Simulation summary

Crystal	Symmetry	Case	Method	Remark	Result
orthorhombic Br<sub>4</sub>Na<sub>2</sub>Sn	Cmmm, no. 65	-	DFT (PBEsol)	-	m<sub>e</sub>* 0.53 mₑ
Ru2MoCrN4	P-6m2	-	HSE06 hybrid DFT	-	computed band gap E<sub>g</sub> 0.00 eV
monoclinic CoNbTa<sub>2</sub>Zr<sub>2</sub>	C2/m, no. 12	ε = +2% along [001], all other strain components zero	r2SCAN meta-GGA	-	computed band gap E<sub>g</sub> 0.00 eV
tetragonal Al<sub>3</sub>Fe<sub>4</sub>Mn	P4/mmm, no. 123	-	DFT-LDA	doubtful; without LO-TO splitting	highest Γ-point phonon frequency 379 cm-1